Simulation summary

ZnInGaS4 [I-4] by r²SCAN+D4 -> lowest optical phonon at the zone centre (negative if imaginary) 91.50 cm⁻¹, mean electronic relative permittivity 5.584, long-wavelength refractive index (mean over directions) 2.363, birefringence (extraordinary less ordinary index) -0.030
PdCu4Sn [F-43m] by PET-OMat-S (machine-learned potential) -> lowest optical phonon at the zone centre (negative if imaginary) 46.95 cm⁻¹
beryllium gallium aluminum telluride BeGaAlTe4 [No. 82] by DFT-r2SCAN -> lowest optical phonon at the zone centre (negative if imaginary) 72.82 cm⁻¹
PtAg2Cu4 [I4/mmm] by MACE-MPA-0 (machine-learned potential) -> lowest optical phonon at the zone centre (negative if imaginary) 34.34 cm⁻¹
cesium potassium bismuth fluoride CsK2BiF6 [No. 146], at a pressure of 1.5 GPa by DFT-PBEsol -> lowest optical phonon at the zone centre (negative if imaginary) 61.60 cm⁻¹, mean electronic relative permittivity 2.323, long-wavelength refractive index (mean over directions) 1.524, birefringence (extraordinary less ordinary index) -0.023
V2B3 [Cmcm] by MACE-MPA-0 (machine-learned potential) -> lowest optical phonon at the zone centre (negative if imaginary) 171.1 cm⁻¹
intermetallic TiRuAl2 [No. 225] by N12 -> lowest optical phonon at the zone centre (negative if imaginary) 177.1 cm⁻¹
Cu2IrGa [P4/mmm] by DFT-HSE06 -> lowest optical phonon at the zone centre (negative if imaginary) 139.9 cm⁻¹
AgNO3 [R-3c], +3% shear strain between [0001] and [11-20] by DFT-r2SCAN -> lowest optical phonon at the zone centre (negative if imaginary) -46.93 cm⁻¹, mean electronic relative permittivity 3.477, long-wavelength refractive index (mean over directions) 1.865 [experiment: unstrained AgNO3 (Pbca): refractive index 1.744 (293 K)]
intermetallic Hf2Pb [No. 63] by DFT-PBEsol -> lowest optical phonon at the zone centre (negative if imaginary) 66.49 cm⁻¹
BeCu2SnSeS3 [P1], at 10 GPa by DFT-HSE06 -> lowest optical phonon at the zone centre (negative if imaginary) 62.93 cm⁻¹
Rh2O3(II)-type gallium oxide, ε_biax = +0.5% in the (010) plane by MACE-MPA-0 (machine-learned potential) -> lowest optical phonon at the zone centre (negative if imaginary) 129.0 cm⁻¹
LaYSeP [No. 160] by PET-MAD-S 1.6 (machine-learned potential) -> lowest optical phonon at the zone centre (negative if imaginary) 105.7 cm⁻¹
TaNO [No. 109], ε_biax = +1.5% in the (001) plane by DFT-PBEsol -> lowest optical phonon at the zone centre (negative if imaginary) 81.54 cm⁻¹, mean electronic relative permittivity 7.610, long-wavelength refractive index (mean over directions) 2.759
AuAg2Sn [P4/mmm] by N12 -> lowest optical phonon at the zone centre (negative if imaginary) 73.90 cm⁻¹
intermetallic SrAg5 [No. 216], at a pressure of 0.5 GPa by PET-OMat-S (machine-learned potential) -> lowest optical phonon at the zone centre (negative if imaginary) 46.53 cm⁻¹
CsCd4P2As [No. 123], cell parameters taken from CsMg4P2As by SevenNet-0+D3(BJ) (machine-learned potential) -> lowest optical phonon at the zone centre (negative if imaginary) 41.10 cm⁻¹
Sn3Ge2SiN8 [No. 160] by DFT-HSE06 -> lowest optical phonon at the zone centre (negative if imaginary) 97.31 cm⁻¹
tungsten aluminum sulfide WAlS4 [No. 65], under +1.8% shear between [100] and [001] by optPBE-vdW -> lowest optical phonon at the zone centre (negative if imaginary) -143.1 cm⁻¹
GaAl4PSb4 [No. 160], ε_biax = +1% in the (0001) plane by DFT-PBEsol -> lowest optical phonon at the zone centre (negative if imaginary) 35.98 cm⁻¹
Ag2GeTe2Se [No. 36] by DFT (LDA) -> lowest optical phonon at the zone centre (negative if imaginary) 23.95 cm⁻¹
scandium gold zinc silicide Sc2AuZnSi2 [No. 187], cell parameters taken from La2AuZnSi2 by SevenNet-0 (machine-learned potential) -> lowest optical phonon at the zone centre (negative if imaginary) -36.85 cm⁻¹
intermetallic PdSn [No. 194] by DFT-PBEsol -> lowest optical phonon at the zone centre (negative if imaginary) 110.3 cm⁻¹, resistivity from phonons at 300 K (in the basal plane) 8.863 μΩ cm, resistivity from phonons at 300 K (along c) 17.60 μΩ cm, electron-phonon coupling constant λ 0.456, electrons' mean free path at 300 K 9.743 nm
thallium arsenic selenide (Tl3AsSe3) [No. 160], at a pressure of 1.5 GPa by PET-MAD-S 1.6 (machine-learned potential) -> lowest optical phonon at the zone centre (negative if imaginary) 31.36 cm⁻¹